{"compound": "θ-Al2O3", "space_group": "C2/m", "system": "Hf on Al's site next to interstitial H, charge -1, Cs symmetry, local vibrational mode: the highest of 3", "method": "PBEsol at r2SCAN's lattice", "harmonic vibrational frequency (100-site supercell, single k-point) [cm⁻¹]": 1656}
{"compound": "Zr", "space_group": "P63/mmc", "system": "Pt on Zr's site at the I2 stacking fault on (0001)", "method": "r²SCAN", "remark": "not checked against measurements", "segregation energy at the site closest to the fault plane (negative = bound) [eV]": -0.045, "E_seg at the most stable site near the fault, negative for binding [eV]": -0.276}
{"compound": "VC", "space_group": "Fm-3m", "system": "interstitial O, most stable site, O takes a site of C and pushes that atom out, O next to 6 V and 1 C, host C displaced off the lattice sites, O taken from O2 gas", "method": "RPBE on rescaled r2SCAN geometries", "remark": "not checked against measurements; run without spin, though r2SCAN would give the crystal moments", "heat of solution without zero-point correction [eV]": 0.56, "heat of solution with the ZPE correction calculated in r2SCAN [eV]": 0.57}
{"compound": "monoclinic Ga2O3", "system": "substitutional Rh on the Ga site (Rh(Ga)), charge +1, spin 1/2, on the Ga site with 6 O at a mean 2.00 Å, about Cs symmetry, nucleus: Ga with 4 O at 1.82 to 1.88 Å, 3.36 Å from the atom with the most spin, mean of 2 alike", "method": "PBEsol on HSE06 geometries", "net spin within the atom's Voronoi cell [electrons]": 0.000}
{"compound": "the reaction SiH4* → SiH3* + H* on Si-terminated NiSi2(111) precovered with 7.8 CO per nm²", "system": "1.15 nm² cell", "method": "r2SCAN+rVV10//rev-vdW-DF2", "remark": "the same calculation in rev-vdW-DF2 missed its lab check on clean surfaces' barriers; the surface itself rearranges; the layer rearranges into a lower form than its reference; an adsorbed state may be short-lived; the layer has a lower arrangement that the search missed; counts from the reactant's rearranged layer; the top may be too high, as its layer is in a higher form than the reactant's; the layer is metastable; only an estimate, as no saddle converged", "activation energy (Ea) relative to the adsorbed reactant state [eV]": 0.79}
{"compound": "otherwise H-passivated Ge(001)-2×1 surface", "system": "reaction PH2* + H* → PH* + H2(g) (elimination from an adsorbed fragment; the group's H leaves with the other site's H) at neighbouring atoms of two dimers in one row (Ge-PH2 and Ge-H), surface cell area 2.56 nm²", "method": "RPBE//r2SCAN+rVV10", "remark": "not checked against measurements", "reaction energy to infinitely separated products (best site among those sampled) [eV]": 0.99}
{"compound": "α-quartz SiO2", "system": "Al–Sn defect pair (Al(Si)–Sn(Si)), charge +1, spin 1, about C1 symmetry, nucleus: O with 2 Si at 1.59 to 1.64 Å, 4.72 Å from the atom with the most spin", "method": "PBEsol on HSE06 geometries", "remark": "HSE06, which gave the structure, may spread the hole too far", "¹⁷O hyperfine coupling (Axx + Ayy + Azz)/3 [MHz]": -3.81, "anisotropic ¹⁷O hyperfine coupling constant b (A∥ = a + 2b) [MHz]": -7.61, "¹⁷O CQ [MHz]": -4.27, "net spin within the atom's Voronoi cell [electrons]": 0.093}
{"compound": "CoSi2(111) without adsorbates, its outer trilayer consisting of one Co plane between two Si planes", "system": "surface Si atom (bonded to 3 Co and Si, and to Co of the adsorbate; 0.1 Å above the adsorbate-free surface's top heavy atom) beside intact adsorbed Co2(CO)8, adsorption density 0.91 nm⁻²", "method": "r2SCAN ΔSCF on r2SCAN+rVV10 geometries", "remark": "its lab check passed, but had no case like this; at best metastable, as a reacted form is lower", "Si 2p3/2 binding energy (referenced to the Fermi level, calibrated to one measured line) [eV]": 99.21, "XPS chemical shift of Si 2p3/2 from the substrate component [eV]": -0.18, "initial-state Si 2p3/2 chemical shift referenced to the substrate signal [eV]": -0.04, "final-state contribution to the Si 2p3/2 core-level shift relative to the substrate peak [eV]": -0.14}
{"compound": "gaseous SnCl2(NMe2)", "system": "name: dichloro(dimethylamido)tin", "method": "PBE0-D3(BJ)//ωB97X-D3(BJ)", "remark": "not checked against measurements; the ion is at best metastable", "adiabatic ionization potential [eV]": 8.02}
{"compound": "clean TiN(100)", "system": "Cl atom (bonded to Ti of the surface) of reacted SiMeCl3 (split into CH3Cl2Si (on Ti) and Cl (on Ti)), adsorption density 0.86 nm⁻²", "method": "PBEsol ΔSCF on r2SCAN+rVV10 geometries", "remark": "its lab check passed, but had no case like this; other products may be lower", "Cl 2p3/2 binding energy (referenced to the Fermi level, calibrated to one measured line) [eV]": 198.03}
{"compound": "fluorinated monoclinic HfO2(001) surface with 7.6 bridging F atoms per nm²", "system": "C atom (in C5HF6O2; bonded to H and 2 C) of reacted hexafluoroacetylacetone (enol) (split into C5HF6O2 (on Hf) and H (on O)), adsorption density 0.95 nm⁻²", "method": "PBEsol ΔSCF on r2SCAN+rVV10 geometries", "remark": "its lab check passed, but had no case like this; one of several forms of this termination; the surface is metastable, as it has a lower form; other products may be lower", "C 1s core-level binding energy (CLBE, from the surface's pre-adsorption vacuum level, aligned to one measured peak) [eV]": 290.67}
{"compound": "non-crystalline In–Ga–Zn oxide with [In]:[Ga]:[Zn] = 1:4:1", "system": "O atom (bonded to 1 In, 2 Ga and 1 Zn; to 1 In, 1 Ga and 1 Zn without the defect; 2.89 Å from the defect) at an O vacancy holding one H (charge -1; as H on metal; the missing O was bonded to 1 In, 1 Ga and 2 Zn; nearest metals Zn at 1.9 Å, Zn at 2.0 Å, Ga at 2.2 Å, In at 2.2 Å and Ga at 3.4 Å)", "method": "r²SCAN", "remark": "such values missed their lab check; a learned potential made the glass; metals trap two of the electrons, and in HSE06 such forms are almost never as stable as charge +1; includes a lasting rearrangement of the glass", "electric quadrupole coupling constant C_Q of the O-17 nucleus [MHz]": 2.98, "quadrupolar asymmetry parameter ηQ": 0.83}